First-principles data

HISS + one-dimensional multiphonon theory with HSE06 coupling run on monoclinic hafnium(IV) oxide, Si_{Hf}-Si_{Hf} complex, net spin 1 μB at charge +1 and 0 μB at charge 0 (remark: the host also self-traps holes; from an extrapolated curve; such values missed their lab check badly, and real capture can be far faster) finished: σp(T = 300 K) for direct multiphonon capture of a hole at a defect of charge 0 = 2.1e-15 cm²
BEEF-vdW on rev-vdW-DF2 geometries run on uncovered (10-10) surface of hexagonal wurtzite-type ZnO, ordered monolayer of the thiol C6H5F9S (R-SH → RS* + H*, R = 1H,1H,2H,2H-perfluorohexyl, H* on a surface anion) (remark: this kind of calculation missed its lab check) finished: grafting density σ with minimum energy per molecule (σ = 1.99, 2.39 or 2.98) = 1.99 molecules/nm²
DFT-r2SCAN run on amorphous oxide of In and Ga in the atomic ratio 1:2, O atom (bonded to 1 In and 2 Ga; 2.21 Å from the defect) at interstitial H (charge +1; as a hydroxyl; nearest metals Ga at 2.3 Å, Ga at 2.4 Å, In at 2.8 Å, Ga at 3.0 Å and Ga at 3.0 Å) (remark: not checked against measurements; a learned potential made the glass; without the cell's charged background, about 0.2 eV higher per unit of positive charge; with the core hole its sign may differ) finished: initial-state O 1s core-level binding energy shift relative to the O average in the defect-free film = 0.67 eV, O 1s binding energy shift in the initial-state approximation, relative to the same atom without the defect = 0.18 eV
r2SCAN+rVV10 run on α-cristobalite SiO2(101) with a single-silanol surface concentration of 4.9 × 10¹⁴ cm⁻², reaction La-O-H* + Ti(OMe)4 → La-O-Ti(OMe)3* + MeOH (next cycle's ligand exchange; following O-H* + LaCp3 → O-La(C5H5)2* + CpH and then O-La(C5H5)2* + H2O → O-La(C5H5)(OH)* + CpH and then O-La(C5H5)(OH)* + H2O → O-La(OH)2* + CpH; the grafted La is bonded to two O and two OH of the surface), 1.63 nm² cell (remark: not checked against measurements; the starting surface has a lower form) finished: energy of adsorption of the unreacted species (exothermic taken as negative) = -2.43 eV, energy of the separated products relative to the separated reactants = -1.14 eV, E_rxn at the preferred site among those considered (non-interacting reactants to non-interacting products) = -1.25 eV, net energy change for adsorption plus surface reaction, starting from separated reactants and excluding product desorption = -1.89 eV, energy cost of releasing the product molecule from the surface into the gas phase = 0.75 eV
r2SCAN+rVV10 run on clean Cu(111), band of the symmetric Cu-O stretch of O bonded to three Cu (one mode per cell) at the reacting site after the step MoO2Cl2 → MoOCl2* + O*, 0.9 nm² cell (remark: the product may have lower forms) finished: average length of the stretching bonds = 1.870 Å, interatomic force constant along the bond axis, from the Cartesian Hessian = 9.3 eV/Å²
DFT-HSE06 run on polar o-Hf0.5Zr0.5O2 co-doped on the cation sublattice with Al (3.12%) and P (3.12%), stress-free, one quasi-random Hf15Zr15AlPO64 cell (remark: not checked against measurements) finished: cell length a = 5.291 Å, unit-cell dimension along the b axis = 5.045 Å, lattice parameter c = 5.064 Å
rev-vdW-DF2 on r2SCAN+rVV10 geometries run on one Ca atom on free-standing monolayer 1H-MoSe2 with O in place of one Se of the upper face (remark: not checked against measurements; assumes that the spin changes freely) finished: Eb(top→bottom) through the sheet, referenced to the landing site = 4.11 eV, out-of-plane diffusion barrier across the sheet from the bottom side, from the landing site = 3.24 eV, penetration barrier through the sheet from the most stable site = 4.31 eV
transition-state theory with Eckart tunneling on PW6B95-D3(BJ)//ωB97X-D3(BJ) run on gas-phase reaction TiCl4 + CH3SH → Ti(CH3S)Cl3 + HCl (remark: the same calculation in ωB97M-V missed its lab check on rates) finished: decadic logarithm of the reaction rate constant in cm³ per molecule per second at 100 °C in the high-pressure limit = -23.8, decadic logarithm of the reaction rate constant in cm³ per molecule per second at 200 °C in the high-pressure limit = -21.7, decadic logarithm of the reaction rate constant in cm³ per molecule per second at 300 °C in the high-pressure limit = -20.2, decadic logarithm of the reaction rate constant in cm³ per molecule per second at 400 °C in the high-pressure limit = -19.2
HSE06 ΔSCF on r2SCAN+rVV10 geometries run on hydroxylated monoclinic ZrO2(-111), with 4.5 bridging OH per nm², surface Zr atom (bonded to 6 O, and to N of the adsorbate; 1.5 Å below the adsorbate-free surface's top heavy atom; one of 2 alike) beside the adsorbed product of the step O-H* + Ti(NMe2)4 → O-Ti(NMe2)3* + HNMe2, coverage 0.75 per nm² (remark: its lab check passed, but had no case like this; its calibration, in a metal, may not carry over; the product may have lower forms; less sure for a transition metal in a compound) finished: Zr 3d5/2 core-level binding energy (CLBE, from the surface's pre-adsorption vacuum level, aligned to one measured peak) = 186.02 eV
optB88-vdW//rev-vdW-DF2 run on N2O(ad) → NO(ad) + N(ad) on Cp/Ru(0001) (Cp precoverage 1.9 × 10¹⁴ cm⁻²), 1.59 nm² cell (remark: the same calculation in rev-vdW-DF2 missed its lab check on clean surfaces' barriers; the clean surface's value is doubtful; the clean surface's cell may differ in width) finished: transition-state energy relative to that on the clean surface, both referenced to the gas phase = -0.20 eV
DFT-PBEsol run on wolfram [Im-3m], ordered alloy with osmium at a site fraction x = 1/16 on the tungsten sublattice, neutral W15Os cell of symmetry Pm-3m finished: average lattice constant a (per host unit cell) = 3.147 Å
r2SCAN+rVV10 run on (La, Al) co-substituted perovskite BaTiO3 (1 La on Ba sites and 1 Al on Ti sites per 8 formula units), one quasi-random cell, stress-free, space group R3m, pseudocubic axes a ≤ b ≤ c (remark: not checked against measurements; includes local shifts around the defects) finished: average polar displacement of Ti along a = 0.062 Å, polar displacement parallel to b averaged over titanium sites = 0.062 Å, mean Ti polar displacement ⟨uc⟩ = 0.062 Å